Relaxed structures from a DFT study of interstitial O near the interface of amorphous HfO2 on amorphous Al2O3

They can include metastable forms and reference structures, such as a clean host or a free molecule. Learned potentials proposed many of the starting structures, and made any amorphous part.

A periodic cell (Al52Hf40O159, charge -1, net moment 1 μB), relaxed in r2SCAN:
251
Lattice="11 0 0 0 11 0 0 0 23.3476" pbc="T T T"
Al 7.79 5.722 0.009
O 0.752 4.516 0.139
Hf 0.057 6.557 0.219
Hf 1.171 9.497 0.351
O 2.397 0.17 0.529
Hf 4.679 2.319 0.464
O 9.659 3.095 0.513
O 3.759 5.443 0.493
O 7.159 7.263 0.609
Hf 8.152 1.863 0.805
Hf 4.516 9.99 0.928
O 1.753 7.588 1.147
O 10.112 8.272 1.119
Hf 8.099 8.946 1.058
O 4.436 7.825 1.284
O 8.602 0.001 1.428
O 7.487 4.977 1.611
O 0.966 1.942 1.677
O 6.331 9.833 1.707
Hf 5.343 5.816 1.835
O 4.387 1.179 2.022
O 5.055 3.769 1.969
O 10.234 5.713 2.026
Hf 0.064 3.791 2.161
O 0.928 9.799 2.367
O 7.04 1.77 2.602
O 3.468 9.948 2.607
Hf 2.317 0.708 2.76
O 1.657 4.372 3.022
Hf 2.932 8.006 3.036
Hf 10.722 8.182 3.131
O 8.437 9.016 3.111
O 3.916 6.278 3.277
Hf 7.368 10.886 3.31
Hf 8.39 5.26 3.393
O 6.553 6.477 3.482
O 9.533 3.514 3.562
Hf 5.241 2.638 3.693
O 1.281 7.067 3.683
O 3.408 1.85 4.134
O 9.427 6.949 4.197
O 7.048 3.958 4.328
O 8.926 0.526 4.436
O 1.191 0.849 4.421
O 4.448 4.238 4.609
Hf 2.522 5.216 4.609
O 6.27 9.757 4.593
Hf 7.444 7.979 4.69
O 3.194 8.605 4.898
O 10.817 9.1 4.897
Hf 8.357 2.469 5.056
O 6.409 1.565 5.165
Hf 10.718 0.049 5.461
Hf 5.672 5.626 5.533
O 1.788 3.604 5.633
O 7.749 6.041 5.669
O 5.838 7.668 5.915
Hf 4.615 9.314 5.999
O 4.105 0.276 6.096
Hf 2.547 1.69 6.089
O 10.17 1.976 6.149
O 1.262 6.127 6.093
O 8.585 8.778 6.072
O 3.793 6.143 6.186
Hf 10.372 7.247 6.18
O 10.061 5.186 6.322
O 1.367 0.06 6.834
O 4.229 2.783 6.911
O 8.081 3.182 6.902
Hf 5.594 1.241 7.207
Hf 0.747 4.303 7.271
O 0.794 8.286 7.294
O 6.175 5.013 7.404
O 9.881 10.61 7.421
Hf 8.342 5.115 7.484
Hf 2.477 7.018 7.532
O 7.691 0.803 7.551
Hf 7.911 9.811 7.611
O 5.861 10.101 7.662
O 9.204 7.153 7.836
O 3.642 8.733 7.805
O 1.58 2.449 7.906
Hf 9.414 1.79 8.079
O 2.636 4.917 8.085
O 10.067 3.754 8.435
Hf 0.622 9.979 8.376
Hf 4.675 4.112 8.465
O 3.901 0.786 8.706
O 5.901 2.482 8.833
O 0.585 5.923 8.789
O 10.973 0.818 9.394
O 8.432 9.336 9.422
Hf 4.295 9.909 9.441
O 8.391 5.454 9.528
O 4.332 5.957 9.453
Hf 2.199 1.605 9.663
O 2.117 7.27 9.657
O 2.107 10.357 9.764
O 3.373 3.319 9.93
Hf 9.482 7.313 9.861
O 8.876 2.187 10.03
O 0.005 8.697 9.966
Hf 2.22 5.239 10.099
O 5.806 8.499 10.078
O 5.889 0.019 10.379
O 0.851 3.813 10.526
Hf 9.596 4.088 10.528
Hf 5.369 2.006 10.753
O 5.651 4.017 10.866
Hf 4.696 7.076 10.991
O 10.399 6.025 11.14
O 3.537 8.803 11.13
Hf 7.263 9.677 11.065
Hf 10.149 0.927 11.305
O 3.644 1.195 11.292
Hf 1.448 8.966 11.406
O 8.397 7.897 11.475
O 1.246 1.468 11.623
O 8.245 0.307 11.81
O 3.115 6.011 11.903
O 10.207 2.773 12.142
O 8.29 4.433 12.117
Al 6.564 4.687 12.125
O 6.243 6.454 12.115
O 10.933 10.156 12.119
Al 0.921 3.237 12.21
O 6.361 2.05 12.635
Al 2.679 1.181 12.77
Al 10.723 6.284 12.831
O 1.073 7.487 12.844
Al 7.549 7.362 12.978
O 6.839 9.098 13.003
O 0.676 4.81 13.135
O 2.085 10.397 13.212
Al 8.046 1.342 13.325
O 2.268 2.93 13.359
O 9.06 6.383 13.644
Al 2.682 6.603 13.565
O 4.152 0.648 13.747
O 9.78 0.749 13.702
O 6.587 4.543 13.913
O 3.543 8.172 13.942
Al 0.284 10.677 13.872
Al 8.373 4.535 14.012
Al 5.564 1.556 14.149
O 8.59 2.793 14.316
Al 3.537 9.989 14.28
O 4.354 5.828 14.416
O 6.955 0.484 14.529
Al 1.518 4.102 14.677
O 6.729 7.302 14.747
Al 6.795 9.713 14.666
O 0.871 1.201 14.845
Al 10.199 2.12 14.892
Al 4.877 7.49 14.975
Al 5.346 4.581 15.127
O 1.953 5.859 15.07
O 10.794 9.636 15.215
O 10.812 3.814 15.335
O 5.135 9.486 15.295
O 5.183 2.773 15.41
O 8.202 9.183 15.61
O 8.425 5.19 15.815
O 2.999 10.75 15.806
Al 8.198 7.295 15.865
Al 2.179 1.331 16.026
O 2.38 3.192 15.984
O 9.968 7.078 16.227
O 9.674 1.218 16.332
Al 9.304 10.419 16.342
Al 10.245 5.186 16.443
Al 0.038 8.456 16.51
O 4.259 7.301 16.641
Al 2.303 6.275 16.799
O 5.826 4.898 16.868
Al 4.306 10.283 17.001
Al 5.5 2.36 17.165
O 1.609 7.928 17.151
Al 7.601 4.667 17.322
O 0.743 5.499 17.336
O 5.302 0.682 17.395
O 7.235 2.85 17.354
O 7.337 7.167 17.46
Al 8.519 1.669 17.551
O 10.324 9.7 17.632
O 7.99 10.999 17.578
O 2.499 1.544 17.733
Al 2.533 3.385 17.77
Al 5.583 7.596 17.768
O 3.188 5.165 17.9
O 9.609 4.389 17.953
O 5.485 9.305 17.999
O 2.94 10.068 18.216
O 4.413 3.155 18.411
Al 4.898 4.972 18.453
Al 6.8 10.299 18.642
Al 2.091 8.66 18.689
O 1.167 3.529 18.939
Al 0.169 5.029 19.008
O 9.124 2.07 19.127
O 7.608 5.14 19.052
Al 2.68 0.512 19.247
O 5.299 6.584 19.151
Al 7.984 7.014 19.239
Al 10.675 10.386 19.232
O 0.848 0.64 19.539
O 9.698 6.924 19.491
O 7.613 8.914 19.463
Al 8.818 3.864 19.583
O 0.662 9 19.674
O 1.104 6.263 19.936
O 3.049 7.926 19.935
O 6.685 0.453 20.074
Al 0.991 2.305 20.201
O 2.744 1.996 20.284
O 5.346 4.455 20.269
Al 3.973 3.216 20.38
Al 10.985 7.561 20.441
O 9.441 10.811 20.386
Al 8.248 1.3 20.517
O 10.273 4.239 20.543
O 3.779 10.658 20.53
Al 2.681 6.314 20.757
O 7.829 3.069 20.851
Al 5.726 6.114 20.971
O 7.246 7.025 20.957
O 2.968 4.535 21.098
Al 3.974 8.903 21.132
Al 7.241 8.764 21.178
Al 5.274 0.342 21.252
O 5.073 2.262 21.397
Al 6.378 3.513 21.643
O 5.653 9.402 21.553
O 4.322 6.979 21.699
O 0.469 2.415 21.908
O 0.064 8.081 22.144
Al 9.527 10.665 22.136
O 8.455 1.045 22.295
Al 10.371 3.877 22.352
O 6.412 5.13 22.4
O 1.938 6.349 22.402
O 8.395 9.326 22.4
O 9.441 5.539 22.719
O 3.1 8.973 22.76
Al 2.498 4.566 22.881
O 0.065 10.963 22.89
O 5.147 0.439 23.027
O 2.816 2.806 23.22
Al 1.334 1.557 23.291
O 6.605 2.758 23.296
Al 3.305 7.159 23.345

A periodic cell (Al52Hf40O159, charge -1, net moment 1 μB), relaxed in r2SCAN:
251
Lattice="11 0 0 0 11 0 0 0 23.3476" pbc="T T T"
Al 7.813 5.724 -0.002
O 0.779 4.51 0.141
Hf 0.08 6.554 0.242
Hf 1.222 9.51 0.337
O 2.433 0.182 0.487
Hf 4.704 2.284 0.46
O 9.691 3.08 0.513
O 3.794 5.431 0.493
O 7.181 7.262 0.609
Hf 8.179 1.853 0.809
Hf 4.562 9.97 0.93
O 1.781 7.606 1.143
O 10.099 8.219 1.148
Hf 8.12 8.944 1.086
O 4.478 7.792 1.288
O 8.614 10.991 1.434
O 7.498 4.967 1.598
O 1.013 1.94 1.673
Hf 5.381 5.795 1.829
O 6.349 9.807 1.775
O 4.429 1.114 2.005
O 5.066 3.738 1.98
O 10.211 5.637 2.01
Hf 0.106 3.775 2.162
O 0.87 9.885 2.32
O 3.413 9.893 2.536
O 7.068 1.767 2.603
Hf 2.346 0.685 2.736
O 1.691 4.448 2.991
Hf 2.97 7.939 3.028
O 8.49 9.045 3.149
Hf 10.731 8.305 3.153
O 3.957 6.215 3.279
Hf 8.459 5.26 3.355
Hf 7.386 10.89 3.36
O 6.618 6.469 3.492
O 9.566 3.488 3.552
Hf 5.291 2.619 3.692
O 1.256 7.153 3.671
O 3.47 1.81 4.113
O 9.474 6.955 4.173
O 7.076 3.955 4.326
O 8.98 0.525 4.443
O 1.255 0.79 4.415
Hf 2.592 5.11 4.633
O 4.496 4.203 4.681
Hf 7.526 7.958 4.712
O 6.368 9.734 4.684
O 3.292 8.616 4.838
Hf 8.404 2.471 5.046
O 10.841 9.115 4.973
O 6.473 1.513 5.121
Hf 10.771 0.07 5.485
O 1.758 3.459 5.48
Hf 5.79 5.581 5.534
O 7.827 5.999 5.681
O 5.915 7.616 5.932
Hf 4.652 9.23 6.05
O 4.167 0.196 6.072
Hf 2.623 1.622 6.071
O 1.341 6.084 6.06
O 3.866 6.304 6.112
Hf 10.527 7.189 6.142
O 10.222 1.994 6.151
O 10.127 5.111 6.237
O 8.636 8.66 6.171
O 1.412 0.022 6.837
O 4.309 2.675 6.878
O 8.103 3.175 6.889
Hf 0.796 4.224 7.137
Hf 5.64 1.193 7.179
O 3.052 4.821 7.348
O 6.197 5.011 7.426
O 0.921 8.191 7.362
O 9.922 10.59 7.437
O 7.739 0.804 7.507
Hf 8.436 5.091 7.48
Hf 7.938 9.817 7.59
Hf 2.569 6.885 7.71
O 5.894 10.091 7.692
O 1.61 2.432 7.838
O 9.478 7.001 7.862
O 3.678 8.688 7.855
Hf 9.448 1.793 8.072
O 10.093 3.774 8.414
Hf 0.666 9.919 8.375
Hf 4.689 4.079 8.472
O 1.143 5.624 8.63
O 3.845 0.779 8.675
O 5.899 2.41 8.849
O 4.064 5.966 9.334
O 0 0.833 9.376
O 8.389 9.263 9.397
Hf 4.272 9.932 9.438
O 8.386 5.458 9.525
Hf 2.201 1.653 9.624
O 3.116 3.549 9.738
O 2.117 10.349 9.781
Hf 9.441 7.34 9.88
O 10.994 8.688 9.948
O 8.829 2.179 9.986
O 5.763 8.457 10.036
O 2.282 7.392 10.092
Hf 2.113 5.277 10.354
O 5.865 10.979 10.39
Hf 9.563 4.045 10.514
O 0.734 3.798 10.59
Hf 5.574 1.961 10.807
O 5.579 4.013 10.799
Hf 4.477 7.177 10.918
O 10.502 6.058 11.056
Hf 7.221 9.617 11.062
O 3.705 1.507 11.242
Hf 10.174 0.833 11.282
O 3.667 9.045 11.313
Hf 1.538 8.924 11.4
O 8.343 7.86 11.487
O 1.266 1.45 11.599
O 8.248 0.262 11.777
O 10.126 2.673 12.13
O 8.228 4.45 12.054
Al 6.486 4.766 12.051
O 3.179 5.933 12.063
O 6.103 6.506 12.056
O 10.953 10.124 12.124
Al 0.832 3.169 12.244
Al 2.732 1.221 12.721
O 6.462 2.071 12.659
Al 10.718 6.285 12.802
O 1.093 7.459 12.881
Al 7.455 7.336 12.972
O 6.817 9.099 13.006
O 0.595 4.767 13.131
O 2.108 10.459 13.219
Al 8.109 1.336 13.313
O 2.22 2.916 13.366
O 9.036 6.355 13.591
O 4.227 0.654 13.651
O 9.789 0.717 13.724
Al 2.707 6.616 13.654
O 6.553 4.582 13.853
Al 0.313 10.674 13.877
Al 8.341 4.54 13.963
O 3.522 8.198 14.015
Al 5.616 1.562 14.156
O 8.612 2.811 14.305
Al 3.565 10.024 14.254
O 7.001 0.487 14.524
O 4.343 5.865 14.516
Al 1.504 4.084 14.681
O 6.727 7.295 14.747
Al 6.821 9.723 14.665
O 0.855 1.201 14.886
Al 10.2 2.11 14.92
Al 4.881 7.529 15.027
Al 5.364 4.605 15.13
O 1.921 5.833 15.09
O 10.818 9.63 15.221
O 5.167 9.506 15.303
O 5.213 2.793 15.388
O 10.826 3.791 15.369
O 8.218 9.172 15.606
O 8.411 5.191 15.796
O 3.058 10.807 15.777
Al 8.201 7.284 15.862
Al 2.186 1.344 16.032
O 2.403 3.199 15.988
O 9.974 7.064 16.207
O 9.659 1.207 16.343
Al 9.32 10.408 16.341
Al 10.238 5.172 16.436
Al 0.045 8.441 16.505
O 4.293 7.354 16.695
Al 2.266 6.251 16.818
O 5.843 4.887 16.878
Al 4.343 10.296 16.989
Al 5.504 2.388 17.154
O 1.614 7.915 17.151
Al 7.626 4.656 17.327
O 5.294 0.718 17.354
O 7.243 2.844 17.365
O 0.718 5.496 17.359
O 7.362 7.17 17.474
Al 8.512 1.651 17.566
O 10.333 9.682 17.636
O 8.005 10.975 17.592
O 2.487 1.548 17.742
Al 2.535 3.386 17.779
Al 5.618 7.621 17.806
O 9.583 4.372 17.938
O 3.189 5.175 17.907
O 5.523 9.335 18.03
O 2.959 10.066 18.193
O 4.41 3.165 18.412
Al 4.905 4.981 18.453
Al 2.119 8.654 18.679
Al 6.866 10.261 18.687
O 1.166 3.534 18.948
Al 0.156 5.04 19.031
O 9.138 2.055 19.134
O 7.617 5.133 19.064
Al 2.699 0.504 19.239
O 5.329 6.583 19.169
Al 10.694 10.371 19.233
Al 8.018 6.984 19.252
O 0.866 0.624 19.547
O 9.739 6.88 19.493
O 7.664 8.877 19.495
Al 8.819 3.846 19.585
O 0.685 8.985 19.672
O 3.071 7.919 19.932
O 1.128 6.251 19.954
O 6.716 0.437 20.083
Al 1.009 2.295 20.195
O 2.762 1.986 20.281
O 5.365 4.443 20.272
Al 3.99 3.207 20.379
O 9.459 10.791 20.391
Al 8.273 1.288 20.529
O 10.268 4.235 20.544
Al 0.014 7.551 20.452
O 3.804 10.646 20.521
Al 2.706 6.306 20.762
O 7.837 3.051 20.855
Al 5.752 6.096 20.975
O 7.285 6.994 20.981
O 2.989 4.527 21.101
Al 4.003 8.89 21.125
Al 5.299 0.326 21.246
Al 7.273 8.73 21.208
O 5.086 2.246 21.402
O 5.684 9.38 21.541
Al 6.39 3.499 21.65
O 4.347 6.966 21.696
O 0.492 2.419 21.902
Al 9.551 10.65 22.141
O 0.085 8.075 22.157
O 8.486 1.034 22.301
Al 10.393 3.878 22.355
O 6.427 5.114 22.409
O 1.967 6.346 22.412
O 8.416 9.317 22.426
O 9.47 5.539 22.719
O 3.151 8.964 22.761
Al 2.527 4.562 22.884
O 0.093 10.955 22.877
O 5.202 0.409 23.021
O 2.847 2.803 23.219
Al 1.364 1.564 23.276
O 6.623 2.741 23.302
Al 3.342 7.149 23.342

A periodic cell (Al52Hf40O159, charge -1, net moment 1 μB), relaxed in r2SCAN:
251
Lattice="11 0 0 0 11 0 0 0 23.3476" pbc="T T T"
Al 3.285 7.146 0.048
O 0.738 4.498 0.148
Hf 0.024 6.531 0.282
Hf 1.161 9.479 0.342
Hf 4.696 2.265 0.431
O 2.389 0.143 0.524
O 9.657 3.062 0.51
O 3.734 5.438 0.533
O 7.08 7.247 0.602
Hf 8.152 1.807 0.782
Hf 4.473 9.971 0.991
Hf 8.01 8.942 1.09
O 1.702 7.583 1.209
O 9.988 8.187 1.166
O 4.404 7.824 1.33
O 8.597 10.951 1.425
O 7.458 4.957 1.584
O 0.963 1.924 1.659
O 6.28 9.835 1.785
O 5.04 3.725 1.924
Hf 5.327 5.813 1.872
O 4.36 1.11 1.991
O 10.159 5.595 2.017
Hf 0.016 3.732 2.155
O 0.81 9.859 2.338
O 6.964 1.715 2.473
Hf 2.314 0.713 2.734
O 3.366 9.905 2.663
O 1.62 4.4 2.996
Hf 2.788 7.998 3.142
Hf 10.517 8.413 3.165
O 8.38 9.035 3.177
Hf 8.403 5.254 3.349
O 3.788 6.289 3.28
Hf 7.297 10.904 3.4
O 6.557 6.426 3.456
Hf 5.291 2.599 3.625
O 9.526 3.454 3.564
O 1.025 7.257 3.824
O 3.438 1.834 4.108
O 9.372 6.973 4.169
O 7.06 3.877 4.255
O 8.974 0.541 4.402
O 1.206 0.799 4.4
O 4.497 4.253 4.51
Hf 2.629 5.018 4.54
O 6.215 9.649 4.617
Hf 7.397 7.879 4.749
O 6.496 1.355 4.922
O 3.191 8.5 5.015
Hf 8.361 2.465 5.065
O 10.677 9.146 5.051
Hf 10.701 0.106 5.484
O 1.807 3.453 5.522
O 7.793 5.92 5.638
Hf 5.815 5.354 5.734
O 5.684 7.449 5.847
Hf 2.532 1.553 6.034
Hf 10.832 7.179 6.014
Hf 4.677 9.253 6.015
O 4.138 0.245 6.065
O 10.276 2.042 6.142
O 10.255 5.187 6.133
O 1.611 6.056 6.063
O 8.331 8.719 6.242
O 5.796 3.349 6.547
O 3.988 5.513 6.813
O 1.391 10.978 6.793
O 8.261 3.316 6.86
O 3.951 2.701 7.093
Hf 0.742 4.165 7.079
Hf 5.56 1.326 7.177
O 1.076 8.192 7.344
O 7.731 0.953 7.375
O 9.902 10.65 7.433
Hf 8.552 5.238 7.488
Hf 7.912 9.945 7.631
O 5.884 10.186 7.677
O 1.524 2.391 7.847
O 6.505 5.346 7.767
Hf 2.737 6.914 7.751
O 9.674 7.064 7.779
O 3.803 8.671 7.885
Hf 9.453 1.863 8.06
O 10.148 3.852 8.421
Hf 4.929 4.168 8.421
Hf 0.669 9.931 8.365
O 1.508 5.409 8.474
O 3.892 0.797 8.708
O 5.94 2.408 8.904
O 4.145 5.95 9.348
O 0.003 0.816 9.378
O 8.438 9.301 9.408
Hf 4.33 9.959 9.441
Hf 2.24 1.712 9.624
O 3.262 3.551 9.642
O 8.521 5.55 9.551
O 2.148 10.346 9.739
Hf 9.483 7.379 9.846
O 0.057 8.691 9.922
O 8.88 2.238 9.969
O 2.31 7.339 10.004
O 5.832 8.486 10.042
Hf 2.261 5.226 10.336
O 5.894 0 10.437
Hf 9.638 4.09 10.521
O 0.858 3.77 10.567
Hf 5.563 1.993 10.829
O 5.648 4.048 10.805
Hf 4.569 7.181 10.908
O 10.597 6.078 11.012
Hf 7.277 9.64 11.077
Hf 10.216 0.849 11.276
O 3.706 1.538 11.266
O 3.687 9.014 11.278
Hf 1.57 8.912 11.362
O 8.431 7.896 11.499
O 1.293 1.442 11.604
O 8.284 0.3 11.765
O 8.291 4.471 12.047
O 3.254 5.949 12.047
O 10.183 2.706 12.113
Al 6.554 4.788 12.056
O 6.181 6.532 12.051
O 10.991 10.12 12.104
Al 0.888 3.172 12.24
Al 2.749 1.21 12.738
O 6.484 2.084 12.669
Al 10.78 6.293 12.768
O 1.153 7.464 12.856
Al 7.535 7.355 12.974
O 6.877 9.111 13.014
O 0.656 4.777 13.11
O 2.137 10.453 13.219
Al 8.133 1.348 13.307
O 2.256 2.912 13.376
O 9.104 6.354 13.578
Al 2.755 6.617 13.643
O 4.256 0.645 13.656
O 9.824 0.728 13.702
O 6.606 4.598 13.85
Al 0.338 10.667 13.864
Al 8.395 4.553 13.964
O 3.565 8.199 14.004
Al 5.641 1.56 14.158
O 8.648 2.818 14.292
Al 3.592 10.019 14.258
O 7.034 0.494 14.524
O 4.384 5.867 14.499
Al 1.534 4.089 14.681
O 6.769 7.298 14.743
Al 6.848 9.732 14.673
O 0.877 1.197 14.882
Al 10.228 2.11 14.911
Al 4.918 7.531 15.022
Al 5.404 4.609 15.117
O 1.958 5.838 15.084
O 10.834 9.63 15.212
O 5.194 9.504 15.303
O 5.237 2.803 15.375
O 10.847 3.803 15.354
O 8.236 9.176 15.622
O 8.432 5.194 15.796
O 3.069 10.797 15.779
Al 8.214 7.295 15.885
Al 2.199 1.336 16.035
O 2.415 3.193 15.992
O 9.985 7.07 16.217
O 9.667 1.208 16.331
Al 9.34 10.41 16.343
Al 10.252 5.175 16.436
Al 0.063 8.444 16.5
O 4.31 7.348 16.684
Al 2.282 6.253 16.818
O 5.853 4.881 16.876
Al 4.346 10.297 16.997
Al 5.51 2.395 17.145
O 1.627 7.915 17.155
O 5.299 0.723 17.326
Al 7.636 4.655 17.323
O 7.255 2.841 17.359
O 0.728 5.501 17.36
O 7.362 7.163 17.481
Al 8.522 1.646 17.56
O 10.353 9.682 17.632
O 8.02 10.969 17.602
O 2.476 1.539 17.747
Al 2.538 3.38 17.782
Al 5.618 7.62 17.814
O 9.591 4.371 17.938
O 3.192 5.172 17.909
O 5.526 9.336 18.029
O 2.958 10.061 18.201
O 4.406 3.156 18.4
Al 4.905 4.974 18.451
Al 2.114 8.65 18.692
Al 6.876 10.247 18.69
O 1.162 3.535 18.947
Al 0.154 5.041 19.033
O 9.149 2.039 19.131
O 7.615 5.119 19.062
Al 2.678 0.498 19.249
O 5.323 6.58 19.172
Al 10.688 10.359 19.239
Al 8.007 6.966 19.267
O 9.727 6.873 19.514
O 7.654 8.856 19.498
O 0.848 0.62 19.551
Al 8.816 3.831 19.579
O 0.677 8.974 19.688
O 3.055 7.905 19.945
O 1.112 6.244 19.977
O 6.697 0.421 20.08
Al 0.985 2.295 20.194
O 2.739 1.987 20.28
O 5.337 4.434 20.26
Al 3.964 3.207 20.387
O 9.441 10.759 20.388
Al 8.261 1.268 20.515
O 10.258 4.222 20.546
Al 0 7.545 20.479
O 3.758 10.635 20.543
O 7.819 3.03 20.829
Al 2.683 6.302 20.799
Al 5.716 6.089 20.985
O 7.259 6.975 20.989
O 2.971 4.523 21.132
Al 5.272 0.297 21.247
Al 7.239 8.71 21.206
Al 3.964 8.877 21.151
O 5.06 2.228 21.396
O 5.652 9.364 21.514
Al 6.375 3.481 21.627
O 4.312 6.957 21.723
O 0.468 2.405 21.904
Al 9.52 10.612 22.142
O 0.053 8.082 22.191
O 8.464 1.004 22.281
Al 10.366 3.868 22.356
O 6.39 5.089 22.391
O 1.923 6.347 22.441
O 8.367 9.295 22.434
O 9.425 5.531 22.726
O 3.086 8.946 22.783
Al 2.493 4.552 22.911
O 0.064 10.941 22.875
O 5.144 0.366 23.024
O 2.822 2.782 23.226
Al 1.336 1.541 23.272
O 6.614 2.712 23.26
Al 7.754 5.717 23.341
